HSE06 run on monoclinic TaLaO₄ (space group #14) finished: calculated band gap = 4.28 eV
r2SCAN run on trigonal ordered Cs₁.₅Na₀.₅ZnF₄ (space group #164) finished: mean electron mass = 0.54 electron masses